* tetragonal strontium hafnate(100) surface, O termination above SrHfO, from the bulk band edges: HSE06 CBM depth below vacuum 1.5 eV
* ZnIn<sub>2</sub>SnAs<sub>4</sub>(001) surface [I-42m], a half-occupied layer of In termination above 2 As, from the bulk band edges: HSE06 CBM depth below vacuum 4.2 eV
* AgRh(SO<sub>4</sub>)<sub>2</sub>(101) surface [C2/m], O termination above 3 O, from the bulk band edges: HSE06 CBM depth below vacuum 5.1 eV
* alluaudite-type Na<sub>3</sub>In<sub>2</sub>(PO<sub>4</sub>)<sub>3</sub>(100) surface, O termination above 2 O, from the bulk band edges: r²SCAN CBM depth below vacuum 3.8 eV
* Ba<sub>6</sub>SrZr(BO<sub>3</sub>)<sub>6</sub>(10-11) surface [R-3], Ba termination above 2 O, from the bulk band edges: r²SCAN CBM depth below vacuum -0.6 eV
* YAgTe<sub>2</sub>(101) surface [P-42<sub>1</sub>m], Te termination above AgTe, from the bulk band edges: HSE06 CBM depth below vacuum 4.0 eV
* Cs2NaAl3F12 [R-3m], (01-12) surface, ending in Cs over 2 F, from the bulk band edges: r²SCAN CBM depth below vacuum -0.1 eV
* Ag<sub>2</sub>InGaO<sub>4</sub>(01-11) surface [P-3m1], a half-occupied layer of Ga termination above O, from the bulk band edges: HSE06 CBM depth below vacuum 4.0 eV